Computed values

UOBr₄ in I4/m, temperature: 600, doping: 20; r2SCAN meta-GGA; conductivity mass with 10²⁰ electrons per cm³ at 600 K 15.55 mₑ; complexity factor with 10²⁰ electrons per cm³ at 600 K 0.2; peak power factor with electrons at 600 K for 10 fs along the best axis 18.4 μW/(cm K²); conductivity mass with 10²⁰ holes per cm³ at 600 K 7.09 mₑ; complexity factor with 10²⁰ holes per cm³ at 600 K 0.5; peak power factor with holes at 600 K for 10 fs along the best axis 16.9 μW/(cm K²)
Y2GeI2 in R-3m, temperature: 600, doping: 20; r2SCAN meta-GGA; conductivity mass with 10²⁰ electrons per cm³ at 600 K 0.42 mₑ; complexity factor with 10²⁰ electrons per cm³ at 600 K 6.5; peak power factor with electrons at 600 K for 10 fs along the best axis 66.4 μW/(cm K²); conductivity mass with 10²⁰ holes per cm³ at 600 K 1.03 mₑ; complexity factor with 10²⁰ holes per cm³ at 600 K 0.9; peak power factor with holes at 600 K for 10 fs along the best axis 24.1 μW/(cm K²)
GaGeTe in R-3m, temperature: 600, doping: 20; r2SCAN meta-GGA; conductivity mass with 10²⁰ electrons per cm³ at 600 K 0.21 mₑ; complexity factor with 10²⁰ electrons per cm³ at 600 K 6.1; peak power factor with electrons at 600 K for 10 fs along the best axis 40.1 μW/(cm K²); conductivity mass with 10²⁰ holes per cm³ at 600 K 0.33 mₑ; complexity factor with 10²⁰ holes per cm³ at 600 K 1.2; peak power factor with holes at 600 K for 10 fs along the best axis 16.9 μW/(cm K²)
CsPbSb in Cmc2₁, temperature: 600, doping: 20; r2SCAN meta-GGA; conductivity mass with 10²⁰ electrons per cm³ at 600 K 0.60 mₑ; complexity factor with 10²⁰ electrons per cm³ at 600 K 2.3; peak power factor with electrons at 600 K for 10 fs along the best axis 45.9 μW/(cm K²); conductivity mass with 10²⁰ holes per cm³ at 600 K 0.54 mₑ; complexity factor with 10²⁰ holes per cm³ at 600 K 1.7; peak power factor with holes at 600 K for 10 fs along the best axis 18.4 μW/(cm K²)
NdZnPO in R-3m, temperature: 600, doping: 20; r2SCAN meta-GGA; conductivity mass with 10²⁰ electrons per cm³ at 600 K 0.82 mₑ; complexity factor with 10²⁰ electrons per cm³ at 600 K 4.6; peak power factor with electrons at 600 K for 10 fs along the best axis 60.4 μW/(cm K²); conductivity mass with 10²⁰ holes per cm³ at 600 K 0.63 mₑ; complexity factor with 10²⁰ holes per cm³ at 600 K 2.4; peak power factor with holes at 600 K for 10 fs along the best axis 31.2 μW/(cm K²)
chalcopyrite CuBSe2 in I-42d, temperature: 600, doping: 20; r2SCAN meta-GGA; conductivity mass with 10²⁰ electrons per cm³ at 600 K 0.49 mₑ; complexity factor with 10²⁰ electrons per cm³ at 600 K 2.5; peak power factor with electrons at 600 K for 10 fs along the best axis 49.3 μW/(cm K²); conductivity mass with 10²⁰ holes per cm³ at 600 K 0.77 mₑ; complexity factor with 10²⁰ holes per cm³ at 600 K 2.1; peak power factor with holes at 600 K for 10 fs along the best axis 40.1 μW/(cm K²)
SrMg3Sb2H2 in P-3m1, temperature: 600, doping: 20; r2SCAN meta-GGA; conductivity mass with 10²⁰ electrons per cm³ at 600 K 0.39 mₑ; complexity factor with 10²⁰ electrons per cm³ at 600 K 2.9; peak power factor with electrons at 600 K for 10 fs along the best axis 47.2 μW/(cm K²); conductivity mass with 10²⁰ holes per cm³ at 600 K 0.99 mₑ; complexity factor with 10²⁰ holes per cm³ at 600 K 1.3; peak power factor with holes at 600 K for 10 fs along the best axis 43.4 μW/(cm K²)
SrNd3ON3 in P4/mmm, temperature: 600, doping: 20; r2SCAN meta-GGA; conductivity mass with 10²⁰ electrons per cm³ at 600 K 0.27 mₑ; complexity factor with 10²⁰ electrons per cm³ at 600 K 1.6; peak power factor with electrons at 600 K for 10 fs along the best axis 24.4 μW/(cm K²); conductivity mass with 10²⁰ holes per cm³ at 600 K 0.54 mₑ; complexity factor with 10²⁰ holes per cm³ at 600 K 4.2; peak power factor with holes at 600 K for 10 fs along the best axis 83.4 μW/(cm K²)